DFT results

At the LDA level, GeSi3 (P-4m2) (at 1.5 GPa) shows a calculated minimum direct band gap of 0.479 eV.

At the GW (G0W0@r2SCAN) level, CdZn₄Te₅ (Imm2, No. 44) shows a calculated minimum direct band gap of 2.188 eV.

Experiment gives unstrained MgTiO3 (geikielite, R-3) a band gap of 3.7 eV. According to GGA-PBEsol, MgTiO3 (R32) (on the lattice of MgHfO3) has a calculated minimum direct band gap of 1.574 eV.

Experiment gives AlP (zincblende, F-43m) at ambient pressure a smallest direct gap of 3.63 eV (4 K, optical). According to PBEsol+D3, 2H-aluminium phosphide (at 2 GPa) has a calculated minimum direct band gap of 2.448 eV.

According to r2SCAN+D3(BJ), RbLiHgTe (F4̄3m, No. 216) has a calculated minimum direct band gap of 1.839 eV.

At the HSE06+D3(BJ) level, LuAuSTe (R3̄m, No. 166) shows a calculated minimum direct band gap of 0.640 eV.

At the HSEsol level, calcium dioxide (CaO₂) (Cmcm, No. 63) shows a calculated minimum direct band gap of 4.953 eV.

According to optB88-vdW, Sb4Se3 (Pnma) (at 1 GPa) has a calculated minimum direct band gap of 0.940 eV.